[r2SCAN+rVV10] Pb4 Se5 Sn1 (100) surface [C2/m], 12.4 Å thin film: electron affinity = 3.75 eV
[HSE12] Rh1 Sn4 [P4/nbm]: electronic density of states near the Fermi level (within about 0.2 eV) = 0.257 states/eV per atom
[r2SCAN] Al1 N3 Zr4 [P6_3/mmc], C replacing N (site 1 of 2), 1 of 18 replaced: substitution energy = 1.42 eV
[MS-B86bl] Au1 Ca2 Pt4 Sn3 [P-4m2]: electronic density of states near the Fermi level (within about 0.4 eV) = 0.419 states/eV per atom
[PET-MAD-S 1.6 (machine-learned potential)] Br5 In1 Tl4 (110) surface [I4/m], 7.3 Å thin film: γ_surf = 0.13 J m⁻²
[r2SCAN] Ag1 B1 Pd1 Pt1 [R3m], neutral Pd-on-Ag antisite, 28 atoms per supercell: electronic density of states near the Fermi level (within about 0.4 eV) = 0.262 states/eV per atom
[GAM] Ge1 In2 O7 Si1 [Cm], Pb replacing In, 1 of 6 replaced: net spin magnetisation per cell = 0.926 Bohr magnetons, largest on-site spin moment = 0.256 Bohr magnetons
[HSE06] Ga1 O1 Zr3 [Cmcm]: formation energy per atom = -1.46 eV atom⁻¹
[DD-r2SCANH] ordered ZnS0.375Se0.25Te0.375 [Pm], neutral vacancy on the Te sublattice (site 2 of 3), 32 atoms per supercell: computed largest Eg near the Fermi energy = 2.105 eV, computed energy of the lowest unoccupied state relative to the highest occupied state = 2.105 eV
[r2SCAN+rVV10] PbBiO2Cl [P21/m], Ge substituting for Bi, 1 in 8: substitution energy = 0.88 eV
[HSE06] LaLuW2O8 [C2]: computed band-gap energy = 0.89 eV
[r2SCAN] Mo5 Nb1 W6 [Immm], neutral vacancy on the Mo sublattice (site 1 of 3), 24 atoms per supercell, pure elements as reference: formation enthalpy = 4.17 eV
[PBEsol] AlBAs2 [P-4m2], (100) surface, 9.1 Å film: computed band-gap energy = 0.00 eV
[HISS] L10 NiPt [P4/mmm], Nb replacing Ni, 1 of 16 replaced (remark: doubtful: the run may have ended in a false, metastable or unconverged electronic or spin state): electronic density of states near the Fermi level (within about 0.4 eV) = 0.294 states/eV per atom, near-EF spin polarization = -32.17 %, net spin magnetisation per cell = 22.97 Bohr magnetons, largest on-site spin moment = 1.407 Bohr magnetons
[PBEsol] MgCdZn4O6 [Cmmm] (remark: doubtful: it relaxed to a cell whose proportions differ from the given one's by over 8%): formation energy per atom = -1.52 eV atom⁻¹
[PET-MAD-S 1.6 (machine-learned potential)] Po3 Se1 [Im-3m]: bulk modulus B = 52 GPa
[r2SCAN] Al1 As1 Ga2 Sb2 [Pm]: computed largest Eg near the Fermi energy = 0.353 eV, computed energy of the lowest unoccupied state relative to the highest occupied state = 0.353 eV
[HSE06] ordered Cd0.5Zn0.5S0.875Se0.125 [P3m1], In replacing Zn (site 3 of 4), 1 of 12 replaced (remark: doubtful): net spin magnetisation per cell = 0.500 Bohr magnetons, largest on-site spin moment = 0.187 Bohr magnetons
[r2SCAN+D3(BJ)-ATM] ScPdAu4 [C2/m], (010) surface, 4.3 Å film: electronic density of states near the Fermi level (within about 0.2 eV) = 0.620 states/eV per atom
[HSE06] Hf1 O3 Pb1 [P2_1/m]: shortest nearest-neighbor distance = 2.079 Å
[r2SCAN+SOC] Cu4 Hf1 Y1 [P4/mmm]: electronic density of states near the Fermi level (within about 0.2 eV) = 0.388 states/eV per atom
[HISS] Ca3Ni4In4, (001) film, about 8 Å thick (on the ordered crystal's own axes), with Tl for the outermost In (remark: doubtful: this k-mesh is coarse for a metal): electron work function = 3.94 eV
[MACE-MPA-0 (machine-learned potential)] Ag12 Cu2 Zn1 [Immm]: formation energy per atom = 0.03 eV atom⁻¹
[r2SCAN] Ag1 Ge3 La2 Zn4 [C222], Sn replacing Ge (4-fold site), 1 of 9 replaced: substitution energy = -0.06 eV